Simulation summary

| formula | system | functional | remark | local s spin magnetization inside the PAW sphere [electrons] | atomic p spin population (PAW sphere) [electrons] | spin-up minus spin-down d occupation in the atom's PAW sphere [electrons] |
|---|---|---|---|---|---|---|
| amorphous-phase InGaZnO4 | In atom (neighbours O at 2.04, 2.09, 2.09 and 2.60 Å; nearest metal Ga at 3.20 Å; 1.72 Å from the defect) at an O vacancy (charge +1; the missing O was bonded to 2 In and 1 Ga; nearest metals In at 1.7 Å, Ga at 1.9 Å, In at 2.3 Å, Ga at 3.7 Å and Ga at 3.7 Å) | LAK on r2SCAN geometries | a learned potential made the glass; this form is never the stable one in HSE06 | 0.033 | 0.057 | 0.011 |